DFT results

Task: estimate the PBEsol result for Ca2Cu3O5(100) [Cmmm, No. 65] (film thickness 5.8 Å).
Answer: E_surf 1.11 J m⁻²

Task: estimate the PBEsol result for Ir7Ga [Fm-3m, No. 225].
Answer: ΔEf -0.07 eV/atom

Q: What does r2SCAN+rVV10 give for Pb(Cu) (site 2 of 2) in Cu3SbSe4 [I-42m, No. 121] (16.7% Pb substitution)?
A: The density of states within about 0.4 eV of the Fermi energy is 0.529 states/eV per atom.

Task: estimate the HSE06 result for the (010) surface of TaRu3Co2Al4 [Amm2] (6.3 Å film).
Answer: calculated electronic band gap 0.00 eV

Q: What does PBEsol give for Sb(Pb) in Pb2TiNbO6 [P4/mmm, No. 123] (1/8 substitution)?
A: The density of states within about 0.4 eV of the Fermi energy is 0.319 states/eV per atom.

Task: estimate the HSE06 result for the (100) surface of SrYGa4 [I-4m2] (8.4 Å film) (remark: doubtful: it includes the strain energy of another functional's geometry).
Answer: E_surf 1.01 J m⁻²

Q: What does r²SCAN give for Sr5N2S2(010) [C2/m, No. 12] (film thickness 9.7 Å)?
A: The ionisation energy is 3.05 eV.

Q: What does PET-OMat-S (machine-learned potential) give for Cu(Cr) in La2Cr2C3 [C2/m, No. 12] (1/8 substitution)?
A: The substitutional energy is 1.41 eV.

Task: estimate the HSE06 result for RbMgSbBr6(11-20) [P312, No. 149] (film thickness 3.5 Å) (remark: doubtful: the cell's symmetry or starting geometry may have kept it from a lower structure).
Answer: ionisation energy 6.87 eV

Task: estimate the r²SCAN result for Al(In) in Ca2OsInO6 [P21/c, No. 14] (1/4 substitution) (remark: not the ground state).
Answer: calculated largest gap near EF 0.806 eV and calculated electronic gap between occupied and empty levels 0.806 eV

Q: What does r²SCAN give for As substituting for S (site 2 of 3) in MgS [P63mc] (1 in 24)?
A: The lattice parameter a is 4.006 Å, the c-axis lattice parameter is 19.67 Å, the avg. dopant–NN distance (4 neighbors) is 2.586 Å and the relative variation of the volume per atom is 0.878 %.

Task: estimate the HSE06 result for BeZnS2(11-20) [Cm, No. 8] (film thickness 7.2 Å).
Answer: E_surf 0.42 J m⁻²